First-principles data

When Ti on Hf's site in HfO2 (space group Pca21) (charge -2, spin 1, about C1 symmetry, nucleus: Hf with 7 O at 2.06 to 2.22 Å, 3.45 Å from the atom with the most spin) is calculated with PBEsol on HSE06 geometries (remark: hardly checked against measurements for such a metal; the electron may be partly the host's own; the isotropic part lacks core polarization), the isotropic ¹⁷⁷Hf hyperfine coupling a is 5.60 MHz and the axial ¹⁷⁷Hf hyperfine coupling b (A∥ = a + 2b) is -0.28 MHz.

We ran PBEsol on the band of the Si-O stretch of O bonded to Hf and Si (one mode per cell) at the reacting site after the step O-H* + HfCp(NMe2)3 → O-Hf(NMe2)3* + CpH on (101) surface of α-cristobalite SiO2 with 4.9 Q³ silanols/nm² (1.6 nm² cell) (remark: the product may have lower forms) and found that its mean length of the stretching bonds is 1.603 Å.

When gaseous AsCl2(NiPr2) (name: dichloro(diisopropylamino)arsine) is calculated with ωB97M-V//ωB97X-D3(BJ) (remark: the ion is at best metastable), the change in the cation's energy on relaxing from the neutral's geometry is -0.51 eV.

We ran rev-vdW-DF2 on Si3H8 adsorbed on Si-terminated Mo3Si(110) precovered with 3.7 PF3 per nm² (1.35 nm² cell) (remark: the layer rearranges into a higher form than its reference, and a lower one may exist) and found that its net Bader charge on the adsorbate is -0.24 e, its work function change on adsorption is -0.32 eV and its highest harmonic wavenumber of the adsorbate is 2161 cm-1.

When a Hf_Mg center in ordered Mg0.125Zn0.875Se (space group F-43m) (an ordered alloy, in the growth that favours it most, with chemical potentials relative to the elements of -1.25 eV for Hf and -1.24 eV for Mg) is calculated with r²SCAN with HSE06 band edges + a polaron self-interaction correction (remark: not checked against measurements), the formation energy with Fermi level at valence band top (charge +1) is 0.32 eV.

When an O atom (bonded to 1 In and 2 Ga; 3.40 Å from the defect) at interstitial H (charge -1; as a hydroxyl; nearest metals Ga at 2.3 Å, Ga at 2.5 Å, Ga at 2.6 Å, Ga at 2.7 Å and Ga at 2.9 Å) in amorphous indium gallium oxide with an atomic In:Ga ratio of 1:5 is calculated with HSE06 on r²SCAN geometries (remark: such values missed their lab check; a learned potential made the glass; metals trap two of the electrons, and in HSE06 such forms are almost never as stable as charge +1; includes a lasting rearrangement of the glass), the quadrupole coupling C_Q of ¹⁷O is 6.78 MHz.

We ran HSE06 on r²SCAN geometries on 3C-SiC (F-43m) at a substitutional S doping level of 7.6×10²⁰/cm³ (1.56% of Si sites) (periodic array of neutral dopants, at the undoped r2SCAN lattice, site symmetry -43m, no spin-orbit coupling) (remark: not checked against measurements; another form is close in energy, and other methods may prefer it) and found that its Fermi level above the conduction band edge (undoped host with as many electrons in jellium) is 0.668 eV.

We ran HSE06 on a Li_Al-Zn_Al pair in wurtzite AlN (space group P63mc) (charge 0, spin 3/2, about Cs symmetry, nucleus: Li with 4 N at 1.96 to 2.13 Å, part of the defect, 2.13 Å from the atom with the most spin) and found that its principal ⁷Li hyperfine value (smallest in size) is -1.77 MHz, its principal ⁷Li hyperfine value (middle in size) is 2.12 MHz and its principal ⁷Li hyperfine value (largest in size) is 2.95 MHz.